DFT results

Ta$_2$RuN$_3$ (P$\bar{6}$); SCAN; average DOS within approximately ±0.2 eV of the Fermi level 0.584 states/eV per atom
Ni (Fm-3m); DFT (LDA); average DOS within approximately ±0.2 eV of the Fermi level 1.605 states/eV per atom; avg. Fermi velocity v$_F$ 2.946 10⁵ m/s; spin polarization near the Fermi level -79.16 %; Voigt–Reuss–Hill shear modulus 114.8 GPa; Hill-averaged Young's modulus 299.8 GPa; C$_{11}$ 351.1 GPa [measured: shear modulus 80 GPa, Young's modulus 207 GPa (bulk), C11 244 GPa (single crystal, 298 K)]